Simulation summary

Formula, Symmetry, Method, Result
LiZnIn, "Pmma, No. 51", DFT (r2SCAN), cell volume per atom 17.9 Å³ per atom
MgMo2O7, P21/c, hybrid DFT (HSE06), calculated smallest valence-to-conduction band separation at the same k-point 5.11 eV